When Pb3Ti5 in P63/mcm, hexagonal is calculated with HSE06 (remark: doubtful: it includes the strain energy of another functional's geometry), the formation enthalpy is -0.1 eV/atom.
We ran PET-OMat-S (machine-learned potential) on PrPtPdAl in P63mc and found that its formation enthalpy is -1.0 eV/atom.
We ran r²SCAN on As2Ga7P5 in I-4m2, tetragonal and found that its formation enthalpy is -0.5 eV/atom.
We ran r2SCAN-L on Ga4TaZr in P6/mmm, hexagonal (remark: doubtful: it includes the strain energy of another functional's geometry) and found that its formation enthalpy is -0.1 eV/atom.
We ran PBEsol on Co8NbTa2W in P-4m2, tetragonal and found that its formation enthalpy is -0.2 eV/atom.
We ran optB86b-vdW on Mg2Pt9Ni in P4/mmm and found that its formation enthalpy is -0.4 eV/atom.
We ran LAK on Ba2IrSe6Sr in Fm-3m, cubic (remark: doubtful: it includes the strain energy of another functional's geometry) and found that its formation enthalpy is -1.1 eV/atom.
We ran HSE06+D3(BJ) on C4H5N3Te in P-1 and found that its formation enthalpy is 0.1 eV/atom.
We ran AM05 on BGaIn2Sb4 in I-42m, tetragonal (remark: doubtful: it includes the strain energy of another functional's geometry) and found that its formation enthalpy is 0.1 eV/atom.
When In2Pd3 in P-3m1, trigonal is calculated with LDA (remark: doubtful: it includes the strain energy of another functional's geometry), the formation enthalpy is -0.4 eV/atom.
When Rb3FeH6 in Fm-3m is calculated with BLYP, the formation enthalpy is -0.1 eV/atom.
We ran LDA on Cd2Hg2STe3 in P3m1, trigonal and found that its formation enthalpy is -0.3 eV/atom.
When Cs3O4Rh in I4/mmm, tetragonal is calculated with optB88-vdW (remark: doubtful: it includes the strain energy of another functional's geometry), the formation enthalpy is -1.4 eV/atom.
We ran vdW-DF-cx on CdHg3S2Te2 in R3m, rhombohedral and found that its formation enthalpy is -0.3 eV/atom.
We ran r²SCAN on Nb2S7SeSn2 in P3m1, trigonal (remark: doubtful: it includes the strain energy of another functional's geometry) and found that its formation enthalpy is -0.8 eV/atom.
When Ba4Al6O12Te in I-43m is calculated with rMS-RPBEl (remark: doubtful: it includes the strain energy of another functional's geometry), the formation enthalpy is -2.9 eV/atom.
When Cl6InNa3 in R-3, rhombohedral is calculated with PBEsol, the formation enthalpy is -1.6 eV/atom.
When FeLa2O6Rh in R-3, rhombohedral is calculated with LDA (remark: doubtful: it includes the strain energy of another functional's geometry), the formation enthalpy is -2.5 eV/atom.
When Co3MnNi2 in C2/m, monoclinic is calculated with PBEsol, the formation enthalpy is 0.1 eV/atom.
When AlBiO6Sr2 in I4/m, tetragonal is calculated with WC (remark: doubtful: it includes the strain energy of another functional's geometry), the formation enthalpy is -2.4 eV/atom.
We ran RPA@PBEsol on CoMn2Si in F-43m, cubic (remark: doubtful: it includes the strain energy of another functional's geometry) and found that its formation enthalpy is -0.3 eV/atom.
When Al5NiRh4 in P4/mmm, tetragonal is calculated with MS1 (remark: doubtful: it includes the strain energy of another functional's geometry), the formation enthalpy is -1.1 eV/atom.
When Hf2LiO6Ti in I4/m, tetragonal is calculated with r²SCAN, the formation enthalpy is -2.9 eV/atom.
When Al4CuRh3 in Pmmm, orthorhombic is calculated with HSE06 (remark: doubtful: it includes the strain energy of another functional's geometry), the formation enthalpy is -1.1 eV/atom.